First-principles data

Within r2SCAN with semicore states, a Ga atom (bonded to 4 O at 1.81 to 1.87 Å) in amorphous oxide of In and Ga in the atomic ratio 1:2 (defect-free, quenched sample 6) (remark: such values missed their lab check; a learned potential made the glass) is found to have a ⁷¹Ga C_Q of 18.7 MHz.

A Ga atom (bonded to 5 O; 3.31 Å from the defect) at interstitial H (charge -1; as a hydroxyl; nearest metals Zn at 2.3 Å, Zn at 2.5 Å, Zn at 2.6 Å, Zn at 2.6 Å and Ga at 2.8 Å) in amorphous Ga-Zn oxide (Ga:Zn = 1:1) was studied in HSE06 on r2SCAN geometries (remark: such values missed their lab check; a learned potential made the glass; metals trap two of the electrons), where its ⁷¹Ga C_Q equals 10.9 MHz.

A Ga atom (bonded to 4 O at 1.83 to 1.88 Å) (the 3rd highest in coupling of 5 such) in amorphous In-Ga-Zn-O (In:Ga:Zn = 2:3:1) (defect-free, quenched sample 3) was studied in r2SCAN with semicore states (remark: such values missed their lab check; a learned potential made the glass), where its ⁷¹Ga C_Q equals 15.6 MHz.

A Ga atom (bonded to 4 O; 3.38 Å from the defect) at interstitial H (charge -1; as a hydroxyl; nearest metals Ga at 2.3 Å, Ga at 2.3 Å, Ga at 2.4 Å, Ga at 2.5 Å and Ga at 2.9 Å) in Ga$_2$O$_3$ in the amorphous state was studied in r2SCAN (remark: such values missed their lab check; a learned potential made the glass; metals trap two of the electrons; includes a lasting rearrangement of the glass), where its ⁷¹Ga C_Q equals -17.1 MHz and its asymmetry parameter η of the electric field gradient tensor equals 0.60.

A Ga atom (bonded to 4 O; 3.20 Å from the defect) at interstitial H (charge -1; as a hydroxyl; nearest metals Ga at 2.6 Å, Ga at 2.6 Å, Ga at 2.7 Å, Ga at 2.8 Å and Ga at 3.0 Å) in amorphous oxide of In and Ga in the atomic ratio 1:5 was studied in r2SCAN (remark: such values missed their lab check; a learned potential made the glass; metals trap two of the electrons, and in HSE06 such forms are almost never as stable as charge +1; includes a lasting rearrangement of the glass), where its ⁷¹Ga C_Q equals -16.3 MHz and its asymmetry parameter η of the electric field gradient tensor equals 0.34.

A Ga atom (bonded to 4 O at 1.81 to 1.87 Å) in amorphous oxide of In and Ga in the atomic ratio 2:1 (defect-free, quenched sample 6) was studied in r2SCAN with semicore states (remark: such values missed their lab check; a learned potential made the glass), where its ⁷¹Ga C_Q equals 16.8 MHz.

Within LAK on r2SCAN geometries, a Ga atom (bonded to 4 O; 3.14 Å from the defect) at interstitial H (charge +1; as a hydroxyl; nearest metals Ga at 2.4 Å, Zn at 2.5 Å, Zn at 2.6 Å, Ga at 2.8 Å and Ga at 3.1 Å) in amorphous Ga-Zn oxide (Ga:Zn = 2:1) (remark: such values missed their lab check; a learned potential made the glass) is found to have a ⁷¹Ga C_Q of -22.7 MHz.

A Ga atom (bonded to 4 O; 3.02 Å from the defect) at an O vacancy holding two H (charge 0; as two H on metals; the missing O was bonded to 2 In and 2 Ga; nearest metals Ga at 1.8 Å, In at 2.3 Å, Ga at 2.5 Å, In at 2.6 Å and Ga at 3.5 Å) in amorphous In-Ga oxide (In:Ga = 3:1) was studied in LAK on r2SCAN geometries (remark: such values missed their lab check; a learned potential made the glass), where its ⁷¹Ga C_Q equals -12.9 MHz.

Within r2SCAN, a Ga atom (bonded to 4 O; 2.89 Å from the defect) at interstitial H (charge +1; as a hydroxyl; nearest metals Zn at 2.4 Å, Zn at 2.4 Å, Zn at 2.5 Å, Zn at 2.7 Å and In at 2.7 Å) in amorphous In-Ga-Zn-O (In:Ga:Zn = 1:1:4) (remark: such values missed their lab check; a learned potential made the glass) is found to have a ⁷¹Ga C_Q of 12.4 MHz and an asymmetry parameter η of the electric field gradient tensor of 0.62.

Within LAK on r2SCAN geometries, a Ga atom (bonded to 4 O; to 5 O without the defect; 3.90 Å from the defect) at an O vacancy (charge 0; the missing O was bonded to 1 In and 3 Ga; nearest metals Ga at 1.4 Å, In at 2.0 Å, Ga at 2.3 Å, Ga at 2.6 Å and Ga at 3.5 Å) in amorphous In-Ga-Zn oxide (In:Ga:Zn = 1:2:1) (remark: such values missed their lab check; a learned potential made the glass) is found to have a ⁷¹Ga C_Q of 16.3 MHz.

A Ga atom (bonded to 4 O; 3.93 Å from the defect) at an O vacancy holding one H (charge -1; as H on metal; the missing O was bonded to 3 In and 1 Zn; nearest metals In at 1.9 Å, Zn at 2.2 Å, In at 2.3 Å, In at 2.5 Å and Ga at 3.2 Å) in amorphous In-Ga-Zn-O (In:Ga:Zn = 4:1:1) was studied in HSE06 on r2SCAN geometries (remark: such values missed their lab check; a learned potential made the glass; it may ionize in a larger cell; metals trap two of the electrons, and in HSE06 such forms are almost never as stable as charge +1), where its ⁷¹Ga C_Q equals 22.8 MHz.

A Ga atom (bonded to 4 O; 2.71 Å from the defect) at interstitial H (charge +1; as a hydroxyl; nearest metals Zn at 2.3 Å, Zn at 2.4 Å, Ga at 2.5 Å, Zn at 2.6 Å and Ga at 2.7 Å) in amorphous In-Ga-Zn-O (In:Ga:Zn = 1:3:6) was studied in r2SCAN (remark: such values missed their lab check; a learned potential made the glass), where its ⁷¹Ga C_Q equals -8.9 MHz and its asymmetry parameter η of the electric field gradient tensor equals 0.87.